First-principles data

| crystal | symmetry | system | method | remark | energy of formation for net charge +1 with the electron chemical potential at the VBM [eV] | energy of formation for net charge 0 with the electron chemical potential at the VBM [eV] | energy of formation for net charge -1 with the electron chemical potential at the VBM [eV] | E_form (E_F at midgap) [eV] |
|---|---|---|---|---|---|---|---|---|
| ordered Ga0.5Al0.5Sb | P-4m2 | Mo_Al defect, ordered phase of the alloy, optimal growth conditions for incorporation, chemical potentials of -0.18 eV (Mo) and -0.48 eV (Al) relative to their elemental references | r2SCAN+rVV10 with HSE06 band edges | not checked against measurements | 2.18 | 2.86 | 3.82 | 2.73 |